{"formula": "AgSn3", "sg": "Cmmm", "case": "on the lattice of AgIn3", "xc": "r²SCAN", "average nearest-neighbour interatomic distance [Å]": 3.110, "average distance from the Sn site to its 12 nearest neighbors [Å]": 3.218}